Calculated properties

Si at the (221)[1-10] Σ9 STGB of bcc Mo, sitting substitutionally on Mo positions, solute excess counted as 3.36 solute atoms per nm² by r²SCAN + Landauer transport (remark: this method missed its lab check on pure metals' clean boundaries; may not be converged) => solute contribution to the specific grain boundary resistance 0.234 fΩ m², area-normalized resistance 1.13 fΩ m², electron reflection coefficient R (mean) 57.5 %, Landauer conductance per unit area 0.5094 ×10¹⁵ S/m²
Σ11 (113)[1-10] symmetric tilt grain boundary in fcc Cu, pulled along its normal at 0 K with the lateral lattice held, 22-site bicrystal 2.5 Å across at its narrowest with boundaries 12 Å apart, 450 eV cutoff, strain counted from the clean bicrystal's length by r2SCAN (remark: not fully relaxed) => centre-to-nearest-nucleus radius of the biggest void at 24% elongation 2.4 Å, largest lateral slip between neighbouring atoms (at 24% strain) 1.3 Å
baddeleyite-type hafnium oxide, pair made of a hafnium vacancy defect and silicon substituting for hafnium, charge -3, spin 1/2, about C1 symmetry, nucleus: Hf with 7 O at 2.04 to 2.27 Å, 4.28 Å from the atom with the most spin by r²SCAN on HSE06 geometries (remark: the isotropic part lacks core polarization) => isotropic component of the ¹⁷⁷Hf hyperfine tensor 1.80 MHz, ¹⁷⁷Hf dipolar HFC A_dip (A∥ = A_iso + 2A_dip) 0.49 MHz
silicon-I, molybdenum interstitial defect, S = 1/2 center, net charge +1, symmetry ~C3v by r²SCAN on HSE06 geometries (remark: sensitive to the k-mesh) => total spin population on the Mo atoms 0.32 electrons, total spin population on the Si atoms 0.69 electrons
Ca2Ni3Ge2 in Pmma, r2SCAN structure, axes b < c < a by r2SCAN => ρλ along the a axis at constant λ 17.7 ×10⁻¹⁶ Ω m², ρ₀λ product along b (constant mean free path approximation) 12.4 ×10⁻¹⁶ Ω m², c-axis ρ₀λ figure of merit in the constant-mean-free-path approximation 74.7 ×10⁻¹⁶ Ω m², resistivity-mean free path product ρλ in the constant-λ approximation (from the orientationally averaged conductivity) 19.9 ×10⁻¹⁶ Ω m²
α-cristobalite SiO2(101) with 4.9 single silanols per nm², N atom (in C6H18HfN3; bonded to 2 H and Hf; accepting an H bond from O) of the adsorbed product of the step O-Hf(NEtMe)3* + NH3 → O-Hf(NH2)(NEtMe)2* + HNEtMe (earlier: Hf(NEtMe)4 binds at O-H and loses NEtMe as HNEtMe), coverage 0.61 per nm² by r²SCAN ΔSCF on r²SCAN+rVV10 geometries (remark: not checked against measurements; the product may have lower forms) => E_B(N 1s) − E_B(N 1s of N bonded to 3 H in gas-phase NH3) -2.08 eV, N 1s BE shift, initial-state part (reference: N bonded to 3 H in gas-phase NH3) 0.16 eV, final-state component ΔE_final of the N 1s shift from N bonded to 3 H in NH3 gas -2.24 eV
amorphous In-Ga-Zn oxide (In:Ga:Zn = 1:2:1), O atom (bonded to 1 In and 2 Ga; 3.25 Å from the defect) (the higher in coupling of 2 such) at an O vacancy (charge +2; the missing O was bonded to 2 In and 1 Ga; nearest metals Ga at 2.0 Å, In at 2.0 Å, In at 2.9 Å, In at 3.4 Å and Ga at 3.5 Å) by r2SCAN (remark: such values missed their lab check; a learned potential made the glass; includes a lasting rearrangement of the glass) => ¹⁷O quadrupole coupling constant (C_Q) 6.20 MHz, quadrupolar asymmetry parameter η_Q 0.09
ZnInGaO4 in R3m, Ta on In's site, with the pure elements as reservoirs by r²SCAN with HSE06 band edges (remark: not checked against measurements) => defect formation energy at mid-gap -4.95 eV, stable charge state q at midgap E_F 2 e
amorphous Si3N4, surface groups: 4.3 NH2/nm² + 4.3 NH/nm², MoF6 adsorbed, A = 1.16 nm² per cell by transition-state theory on r²SCAN+rVV10 (remark: not checked against measurements; one patch of a glass that a learned potential made; the slab has a lower form) => Arrhenius E_a for molecular desorption at 250 °C 1.09 eV, lg(A/s⁻¹) for desorption of the undissociated molecule, T = 250 °C 17.6, lg(k_des/s⁻¹), molecular desorption, T = 150 °C 4.5, lg(k_des/s⁻¹), molecular desorption, T = 250 °C 7.0, lg(k_des/s⁻¹), molecular desorption, T = 350 °C 8.7, lg(k_des/s⁻¹), molecular desorption, T = 450 °C 9.9
a Ge dangling bond (backed by three O) near the interface of GeO2 on Ge(001), 3.7 Å into the amorphous GeO2 from interface 2, total charge 0, reaction: Ge-H → bare Ge + H on a nearby anion by r2SCAN (remark: one path at one site in one model; only H's modes are counted; not checked against measurements) => zero-point energy of the transition state minus that of the reactant state, with hydrogen -0.091 eV, forward-barrier shift from zero-point motion with deuterium -0.064 eV, ZPE correction to the reverse activation energy (H) -0.134 eV, zero-point energy correction to the reverse barrier for deuterium -0.095 eV, ΔZPE of reaction for H 0.044 eV, ZPE correction to the reaction energy (D) 0.031 eV
ZrO2 in Pca21, Mo on Zr's site by HSE06 => nearest-neighbour Mo–O distance, charge state -4 2.10 Å, off-center displacement of Mo (charge state -4) 0.75 Å
gaseous IrO⁺, quintet, cation of: iridium monoxide by ωB97M-V//ωB97X-D3(BJ) (remark: the singlet is spin-contaminated, so the true gap may differ much) => ΔE_elec(singlet − quintet) 0.46 eV
the reaction WOF3* → WOF2* + F* on W(110) by rev-vdW-DF2 (remark: this method missed its lab check) => activation energy from the adsorbed reactant 0.78 eV
3C-silicon carbide, tungsten substituting for silicon, energetically preferred configuration in each charge state by r2SCAN (remark: not checked against measurements) => (2+/+) CTL above the VBM 0.80 eV, pressure coefficient of the energy separation from the VBM up to the (+2/+1) level 5 meV/GPa, pressure derivative of the (+2/+1) level depth below the conduction-band minimum -8 meV/GPa
a (110) superlattice of rock-salt SrO and BaO, 2 and 1 cation planes in turn, stress-free, space group Immm, pseudocubic axes a ≤ b by PBEsol on r²SCAN+rVV10 geometries (remark: not checked against measurements) => average BEC of O along a -2.55 e, site-averaged b-axis Born effective charge of oxygen -2.55 e, Born effective charge along c averaged over all O ions -2.57 e
HfO2:(Al,Ta) in the polar Pca2₁ phase, on 6.25% and 6.25% of cation sites respectively, unstressed, disorder represented by a single Hf28Al2Ta2O64 quasirandom cell by HSE06 (remark: not checked against measurements) => isotropic aggregate bulk modulus, (K_V + K_R)/2 188 GPa, Hill average of the shear modulus, μ_H 105 GPa
bare noncrystalline Al2O3, reaction MoCl5 → MoCl4* + Cl*, A = 1.11 nm² per cell by rev-vdW-DF2//r²SCAN+rVV10 (remark: not checked against measurements; one patch of a glass that a learned potential made) => adsorbed-product state energy with respect to the isolated reactants -2.90 eV
(111) face of TiN with a full O adlayer, one-third H-capped, occupying the positions of the missing next N layer, C atom (in C6H19N2Si, which has no bond to the surface; bonded to 3 H and N; C-N 1.46 Å) of reacted SiMe2(NMe2)2 (turned into C6H19N2Si (with H from the slab, with no bond to the surface)), 1.08 nm⁻² coverage by PBEsol ΔSCF on r²SCAN+rVV10 geometries (remark: not checked against measurements; an idealized termination; other products may be lower; the hole is probably overscreened in this small cell; a charge-transfer final state, so the main line may lie higher) => ΔBE(C 1s) vs. C bonded to 3 H and N in Me2Si(NMe2)2(g) after adding Φ of the adsorbate-free surface -0.41 eV
diamond-cubic germanium in Fd-3m, pair made of a hydrogen interstitial defect and substitutional carbon, net magnetization 1 μB (q = 0), 0 μB (q = -1), metastable geometry for q = -1 by HISS (remark: such values missed their lab check) => structural relaxation energy of the q = 0 state from the atomic positions of the q = -1 state 0.29 eV, Huang–Rhys S of the final charge state 0 after a vertical transition at the geometry of charge state -1 21, effective phonon energy ħΩ in charge state 0, along the 0/-1 configuration coordinate 14 meV, structural relaxation energy of the q = -1 state from the atomic positions of the q = 0 state 0.24 eV, Huang–Rhys S of the final charge state -1 after a vertical transition at the geometry of charge state 0 16, effective phonon energy ħΩ in charge state -1, along the 0/-1 configuration coordinate 15 meV
tetragonal PbTiO3(001) thin film (space group P4mm) with platinum (001) top and bottom electrodes shorted together, 21 cation planes thick, ending in PbO, fcc Pt strained to fit the film, abrupt single-domain model by RPBE on r²SCAN+rVV10 geometries (remark: the same calculation in HSE06 missed its lab check) => electron Schottky barrier height with polarization pointing away from the interface 1.09 eV, E_C − E_F at the interface that the polarisation points towards 0.76 eV, hole barrier height for polarization directed away from the interface 0.68 eV, φ_Bp at the interface where P points from the film into the electrode 1.01 eV
amorphous In-Zn oxide (In:Zn = 1:5), H atom (neighbours Zn at 1.72 Å (which has 3 O), Zn at 1.91 Å (4 O); nearest O at 2.48 and 2.59 Å) at interstitial H (charge -1; as H on metal; nearest metals Zn at 1.7 Å, Zn at 1.9 Å, Zn at 2.3 Å, Zn at 2.6 Å and Zn at 3.1 Å) by r2SCAN (remark: such values missed their lab check, which had only other elements; a learned potential made the glass; usually not the lowest form at this charge) => quadrupolar coupling C_Q(²H) 0.048 MHz, quadrupolar asymmetry parameter η_Q 0.11
GaN(0001) with 5.7 × 10¹⁴ HF/cm² adsorbed on an initial termination of 75% Ga–OH and 25% Ga–H2O, surface area of 1.05 nm² per cell by r²SCAN+rVV10 (remark: a rebuilt layer, which a real surface needn't reach; from a provisional projection; the polar slab has an unscreened field; the starting surface has a lower form) => F-Ga ICOHP (avg.), added F attached to 1 Ga -5.71 eV, mean ICOBI per F–Ga bond, added F with 1 Ga neighbours 0.49
6-atom Cu cluster on the Ta(110) surface, unreacted with the surface by PBEsol (remark: the same calculation in r2SCAN+rVV10 missed its lab check) => energy of the heaped or upright form less the flat-lying form 0.97 eV
porous organosilicate glass (SiCOH) with a CH3:Si ratio of 2:3 (Si27C18O45H54 model), reaction Si-O + H2O → Si-OH + H-O of one molecule with one Si-O bond, for one representative 1.63 Å Si–O bond, attacked Si coordinated by 3 O and 1 C, leaving O by 2 Si, Si–O–Si angle 134° by r²SCAN+rVV10 (remark: the glass is a bond-switching model) => ZPE(pre-reaction complex) − ZPE(free molecule) − ZPE(empty glass) 0.07 eV, ZPE(TS) − ZPE(free gas) − ZPE(empty glass) 0.01 eV, ZPE correction to ΔE_rxn (relative to the separated gas molecule and glass) 0.10 eV
ruthenium aluminide in Pm-3m, suspended (110)-oriented film, 0.21 nm in thickness,, 1 atom thick, at 300 K, current in the [1-10] direction by RPBE on rescaled r²SCAN geometries (remark: not checked against measurements) => ballistic conductance per unit width at E − E_F = -0.2 eV 5.00 G₀/nm, ballistic conductance per unit width at E − E_F = -0.1 eV 4.86 G₀/nm, ballistic conductance per unit width at E − E_F = +0.1 eV 4.54 G₀/nm, ballistic conductance per unit width at E − E_F = +0.2 eV 4.37 G₀/nm
palladium–barium neutral-atom pair in isolation, different orbitals for different spins, lowest state found by scalar-relativistic r²SCAN (remark: spin-contaminated, so the true ground state's may differ) => N↑ − N↓ at 0.6 Å separation 2
amorphous In-Ga-Zn oxide (In:Ga:Zn = 2:1:2), O atom (bonded to 1 Ga and 2 Zn; 4.00 Å from the defect) at an O vacancy (charge +2; the missing O was bonded to 3 In; nearest metals In at 2.2 Å, In at 2.9 Å, In at 3.0 Å, Zn at 3.1 Å and Ga at 3.6 Å) by r2SCAN (remark: not checked against measurements; a learned potential made the glass; without the cell's charged background, about 0.2 eV higher per unit of positive charge; with the core hole its sign may differ) => initial-state chemical shift of the O 1s binding energy from its mean in the defect-free film -0.02 eV, ΔE_B(O 1s, initial state) with respect to the same site in the defect-free cell -0.03 eV
the gas-phase ion-pair formation e⁻ + IrF2(NH2) → IrF(NH2)⁺ + F⁻ + e⁻ by ωB97M-V//ωB97X-D3(BJ) (remark: not checked against measurements) => thermodynamic threshold energy at 0 K 9.46 eV
HfMo2 in Fd-3m by LAK (remark: not checked against measurements) => ballistic conductance per unit area across the (001) plane 0.600 ×10¹⁵ S/m², ballistic conductance per unit area across the (110) plane 0.607 ×10¹⁵ S/m², ballistic conductance per unit area across the (111) plane 0.594 ×10¹⁵ S/m², average Sharvin conductance per unit area over all plane orientations 0.606 ×10¹⁵ S/m²
an isolated pair of neutral Ti and Re atoms, lowest electronic state found, relative to the separate atoms by scalar-relativistic ωB97M-V (remark: not checked against measurements) => interatomic potential energy U(r) at r = 0.3 Å 9247.7 eV, interatomic potential energy U(r) at r = 0.35 Å 6175.6 eV, interatomic potential energy U(r) at r = 0.4 Å 4219.1 eV, interatomic potential energy U(r) at r = 0.45 Å 2947.2 eV, interatomic potential energy U(r) at r = 0.5 Å 2112.1 eV, interatomic potential energy U(r) at r = 0.6 Å 1154.8 eV
scission of surface-bound CHNH2 into surface-bound NH2 and CH on the Al termination of θ-CuAl2(001) by rev-vdW-DF2 => length of the breaking C-N bond in the transition state 2.19 Å, ν_imag of the transition state (magnitude, slab frozen) 449 cm^-1, net Bader charge of the adsorbate at the transition state -1.98 e, zero-point energy correction to the forward activation energy -0.13 eV
bare C54-phase TiSi2(001), surface Ti atom (bonded to 8 Si, and to O of the adsorbate; 0.1 Å above the adsorbate-free surface's top heavy atom; one of 2 alike) beside reacted MoO2Cl2 (split into ClMoO2 (on Si and Ti) and Cl (on Ti)), 0.64 nm⁻² coverage by r²SCAN ΔSCF on r²SCAN+rVV10 geometries (remark: its lab check passed, but had no case like this; the thin slab distorts; the surface is metastable, as it has a lower form; its calibration, in a metal, may not carry over; other products may be lower) => binding energy E_b of the titanium 2p3/2 level with respect to the Fermi energy after calibration to one experimental line 454.21 eV